{"compound": "WMoN", "space_group": "R3m", "system": "(11-20) surface, 7.2 Å film", "method": "PBEsol", "DOS within ~0.2 eV of EF [states/eV per atom]": 0.805}
{"compound": "Bi2Sb2SeTe5", "space_group": "Pm, no. 6", "system": "2D slab, 3 layers", "method": "LDA", "conduction band minimum below the vacuum level [eV]": 4.80}
{"compound": "Ni9Al2Ge", "space_group": "P-3m1", "system": "(0001) surface, 6.1 Å film", "method": "r²SCAN", "remark": "doubtful", "WF [eV]": 4.89}
{"compound": "ScBN2", "space_group": "Pmc2_1, no. 26", "method": "PBEsol", "crystallographic density Dx [g/cc]": 3.666, "nearest-neighbor distance averaged over all atoms [Å]": 1.707, "cell parameter a [Å]": 3.000, "lattice constant b [Å]": 5.608, "unit cell dimension c [Å]": 4.511, "average distance from Sc to its 4 nearest neighbors [Å]": 2.095}
{"compound": "YAlN2", "space_group": "P3m1, no. 156", "system": "carbon-on-nitrogen substitution (site 6 of 6), 16.7% C", "method": "HSE06", "remark": "doubtful: the step to a band edge, which was taken from another method's bands, may not hold here", "calculated energy of the lowest unoccupied state relative to the highest occupied state [eV]": 0.000}
{"compound": "Zr5Al2C3", "space_group": "C2/m, no. 12", "system": "titanium-on-zirconium substitution (site 3 of 3), 1 in 15", "method": "PET-MAD-S 1.6 (machine-learned potential)", "ΔE_sub [eV]": 0.15}
{"compound": "Ge2SbAlTe5", "space_group": "P3m1, no. 156", "system": "neutral tellurium on the aluminum site, 36-atom cell", "method": "HSE06", "highest spin magnetic moment among all atomic sites [μB]": 0.180}
{"compound": "MgCdSe2", "space_group": "P3m1, no. 156", "system": "(11-20) slab, 4.3 Å film", "method": "PBE+D3", "conduction band minimum below the vacuum level [eV]": 3.59}